nitrided SiO2 on the (0001) and (000-1) faces of 4H-SiC, C atom (bonded to 3 Si at 1.79 to 1.83 Å; 0.0 Å from the defect's centre; 0.9 Å into the 4H-SiC from the interface at the C face (000-1) of 4H-SiC) at a C dangling bond (backed by three Si) (charge -1; 0.9 Å into the 4H-SiC from the interface at the C face (000-1) of 4H-SiC) in a stack | DFT-HSE06 (remark: one small model of the interface) | intrinsic-atomic-orbital (IAO) charge of C (ground state) -1.19 e